Calculated properties

Mg2MnNi3 (P63/mmc), (10-10) surface, 12.7 Å film by HISS => DOS near EF (about ±0.2 eV) 0.259 states/eV per atom, spin polarization near the Fermi level -6.09 %, largest atomic spin magnetic moment 4.041 μB
tetragonal Al1 Hf1 Pd6 (P4/mmm), Zr_Hf defect, substituted fraction x = 1/4 by HSE => substitution energy E_sub 0.11 eV
VCo8 (I4/mmm), (110) surface, 10.4 Å film by GGA-PBEsol (remark: doubtful) => net magnetization 1.16 μB per atom
Sn3Ge8C3 (Cm), neutral C vacancy (site 1 of 3), 42-atom cell, from the pure elements by DFT-LDA (remark: doubtful: it includes the strain energy of another functional's geometry) => formation energy -1.11 eV
Fe2MnGeN (I4/mcm) by WC (remark: not the ground state) => DOS near EF (about ±0.2 eV) 0.816 states/eV per atom, spin polarization near the Fermi level 25.73 %, largest atomic spin magnetic moment 1.061 μB
trigonal Co1 Fe1 Mn2 Ni8 (P-31m) by HSE => calculated band gap Eg 0.00 eV
La4In3GaO12 (P-1) by r²SCAN => cell volume per atom 13.6 Å3/atom
trigonal Al6 Ir1 Si2 (P31m), Ru_Ir defect, substituted fraction x = 1/6 by WC (remark: doubtful: it includes the strain energy of another functional's geometry) => substitution energy E_sub 0.75 eV
(10-11)-oriented rhombohedral Ta6 Zn7 surface (R-3m), 8.5 Å thick film by HISS => DOS near EF (about ±0.2 eV) 0.629 states/eV per atom
Fe2Pd8Sb (C2/m) by PET-OMat-S (machine-learned potential) => lowest optical phonon frequency at Γ (imaginary shown as negative) 66.77 cm-1
monoclinic C2 Cr1 Mo2 (C2/m) by r2SCAN+SOC => DOS near EF (about ±0.4 eV) 0.524 states/eV per atom, largest atomic spin magnetic moment 2.309 μB, largest single-atom μ_orb (magnitude) 0.002 μB
triclinic Br1 Cl5 K1 Na2 Y1 (P1) by mTASK => calculated band gap Eg 7.19 eV
trigonal Cs1 F6 Li1 Ti1 (P312) by GGA-PBEsol => θD^el 240.7 K
(010)-oriented monoclinic As2 In5 Sb3 surface (Cm), 9.0 Å thick film by HSE => calculated band gap Eg 1.35 eV; vs lab value: bulk InAs0.4Sb0.6 (alloy, F-43m): optical gap = 0.1 eV (298 K, approximate composition of gap minimum; may be raised by Moss-Burstein shift, optical absorption)
(10-10)-oriented rhombohedral lithium indium selenide surface (R-3m), 5.6 Å thick film by HSEsol => calculated band gap Eg 1.39 eV; vs lab value: bulk LiInSe2 (Pna21): band gap = 2.85 eV
LuCrO4 (I41/amd), neutral Cr vacancy, 36-atom cell by r²SCAN => average nearest-neighbor outward relaxation at the defect site 0.130 Å, maximum host-atom displacement 0.738 Å